Compound	Space group	Method	Result
TiFe3Rh4	P4/mmm	r2SCAN + spin-orbit coupling	MAE/V -0.51 MJ/m³; E_MAE -0.12 meV per magnetic atom
V₆Mo₅Fe	Immm	r2SCAN + spin-orbit coupling	MAE/V 0.078 MJ/m³; E_MAE 0.082 meV per magnetic atom
V₂Pd₉Cu	P4/mmm	r2SCAN + spin-orbit coupling	MAE/V 0.017 MJ/m³; E_MAE 0.0091 meV per magnetic atom
Sc₂ZrNi₉	P6₃/mmc	r2SCAN + spin-orbit coupling	MAE/V 0.0042 MJ/m³
Ra₂GdOsO₆	Fm-3m	r2SCAN + spin-orbit coupling	MAE/V 1.23 MJ/m³; E_MAE 0.59 meV per magnetic atom
Co₃Ni₂	R-3m	r2SCAN + spin-orbit coupling	MAE/V 0.44 MJ/m³; E_MAE 0.029 meV per magnetic atom; anisotropy field 0.72 T; magnetic hardness parameter κ 0.49; BH_max limit 461 kJ/m³
CoTi₂S₄	C2/m	r2SCAN + spin-orbit coupling	MAE/V 0.21 MJ/m³; E_MAE 0.15 meV per magnetic atom
Zr2CoNi6	C2/m	r2SCAN + spin-orbit coupling	MAE/V 0.096 MJ/m³; E_MAE 0.068 meV per magnetic atom; anisotropy field 1.0 T; magnetic hardness parameter κ 1.48; BH_max limit 11 kJ/m³
Eu₂(CN₂)Br₂	C2/m	r2SCAN + spin-orbit coupling	MAE/V 0.041 MJ/m³; E_MAE 0.020 meV per magnetic atom
Cs₂InCrCl₆	Fm-3m	r2SCAN + spin-orbit coupling	MAE/V -0.0051 MJ/m³; E_MAE -0.0092 meV per magnetic atom
ZrMn3B2	P6/mmm	r2SCAN + spin-orbit coupling	MAE/V 0.12 MJ/m³; E_MAE 0.017 meV per magnetic atom; anisotropy field 0.30 T; magnetic hardness parameter κ 0.39; BH_max limit 165 kJ/m³
NiPd₃	P6₃/mmc	r2SCAN + spin-orbit coupling	MAE/V 1.03 MJ/m³; E_MAE 0.37 meV per magnetic atom; anisotropy field 6.3 T; magnetic hardness parameter κ 2.75; BH_max limit 34 kJ/m³